First-principles data

bare RuAl(110), surface Ru atom (bonded to 6 Al and 4 Ru, and to W and Cl of the adsorbate; 0.2 Å above the adsorbate-free surface's top heavy atom; one of 2 alike) beside reacted WCl6 (split into Cl4W (on Al and Ru) and 2 × Cl (on Al and Ru)), coverage 1.00 per nm² by PBEsol ΔSCF on r²SCAN+rVV10 geometries (remark: its lab check passed, but had no case like this; its calibration, in a metal, may not carry over; other products may be lower) -> binding energy E<sub>b</sub> of the ruthenium 3d5/2 level with respect to the Fermi energy after calibration to one experimental line 279.45 eV
Ru(0001)-(2×2) with 0.25 ML of O in hcp sites, surface Ru atom (bonded to O and 9 Ru, and to Zn of the adsorbate; 1.1 Å below the adsorbate-free surface's top heavy atom; one of 3 alike) beside the adsorbed product of the step ZnEt2 → ZnEt* + Et*, 0.99 nm⁻² coverage by PBEsol ΔSCF on r²SCAN+rVV10 geometries (remark: its lab check passed, but had no case like this; the product may have lower forms) -> binding energy E<sub>b</sub> of the ruthenium 3d5/2 level with respect to the Fermi energy after calibration to one experimental line 280.01 eV, Ru 3d5/2 core-level shift with respect to the substrate line 0.01 eV
a-Si<sub>3</sub>N<sub>4</sub> with 4.3 NH<sub>2</sub>/nm² and 4.3 NH/nm², Ru atom (bonded to 4 O, and to N of the surface) of intact adsorbed RuO4, 0.86 nm⁻² coverage by r²SCAN ΔSCF on r²SCAN+rVV10 geometries (remark: its lab check passed, but had no case like this; one small patch, and a learned potential made the glass; the surface is metastable, as it has a lower form; its calibration, in a metal, may not carry over; a bond of the surface opens; less sure, as electrons probably drifted into a level that the hole pulls down; functionals disagree widely; less sure for a transition metal in a compound) -> Ru 3d5/2 core-electron binding energy (CEBE) from the adsorbate-free substrate's vacuum level on a scale anchored to one measured line 288.30 eV
Co(0001) (clean surface), Ru atom (in C8H10O2Ru; bonded to 6 C, and to 2 Co of the surface) of the adsorbed product of the step Ru(dmbd)(CO)3 → Ru(dmbd)(CO)2* + CO* (dmbd = 2,3-dimethylbutadiene), 1.19 nm⁻² coverage by r²SCAN ΔSCF on r²SCAN+rVV10 geometries (remark: its lab check passed, but had no case like this; its calibration, in a metal, may not carry over; the product may have lower forms; less sure for a transition metal in a compound) -> binding energy E<sub>b</sub> of the ruthenium 3d5/2 level with respect to the Fermi energy after calibration to one experimental line 280.03 eV
Pt(111) (clean surface), Ru atom (in O3Ru; bonded to 3 O, and to Pt of the surface) of the adsorbed product of the step RuO4 → RuO3* + O*, 0.94 nm⁻² coverage by PBEsol ΔSCF on r²SCAN+rVV10 geometries (remark: its lab check passed, but had no case like this; the program warned about the relaxation's electronic state; its calibration, in a metal, may not carry over; the product may have lower forms; less sure for a transition metal in a compound) -> binding energy E<sub>b</sub> of the ruthenium 3d5/2 level with respect to the Fermi energy after calibration to one experimental line 282.02 eV